{"compound": "monoclinic Au2 Cu3", "space_group": "C2/m", "method": "DFT-PBEsol", "mean atomic volume [A^3/atom]": 13.9}
{"compound": "tetragonal Ga3 Nb1", "space_group": "I4/mmm", "system": "(100) slab, 7.5-Å-thick slab", "method": "DFT-PBEsol", "density of electronic states g(E) within roughly 0.2 eV on either side of the Fermi level [states/eV per atom]": 0.537}